[r2SCAN+rVV10] rhombohedral CsK2Ag3P2 [R-3m]: formation enthalpy = -0.42 eV/atom
[r2SCAN+rVV10] monoclinic Ni2CoSe6 [C2/m]: formation enthalpy = -0.32 eV/atom
[r2SCAN+rVV10] monoclinic Ba2LaAl2Sb4 [C2/m]: formation enthalpy = -0.93 eV/atom
[r2SCAN] orthorhombic La3Ag4Ga4 [Immm]: formation enthalpy = -0.48 eV/atom
[r2SCAN] monoclinic TlAu(IO3)4 [C2]: formation enthalpy = -0.33 eV/atom
[r2SCAN] Mg2Co3CrS8 [R-3m]: formation enthalpy = -0.87 eV/atom
[r2SCAN+rVV10] orthorhombic SiH2Cl2 [Fdd2]: formation enthalpy = -0.76 eV/atom
[r2SCAN] Mg2Pd4CuSb [R-3m]: formation enthalpy = -0.52 eV/atom
[r2SCAN] cubic Ca4MgZn [F-43m]: formation enthalpy = -0.12 eV/atom
[r2SCAN+U] RaCeMn2O5 [P4/mmm]: formation enthalpy = -2.78 eV/atom
[r2SCAN] rhombohedral FrK(ClO4)2 [R-3m]: formation enthalpy = -0.73 eV/atom
[r2SCAN] Ca2MgAl [P4/mmm]: formation enthalpy = -0.15 eV/atom
[r2SCAN] orthorhombic Sr4Cu3Ga [Pmm2]: formation enthalpy = -0.13 eV/atom
[r2SCAN] Fe5CoPt2 [I4/mmm]: formation enthalpy = -0.19 eV/atom
[r2SCAN] KSn2(PO4)3 [R-3]: formation enthalpy = -2.29 eV/atom
[r2SCAN+rVV10] tetragonal La2YMgO [P4/mmm]: formation enthalpy = -1.32 eV/atom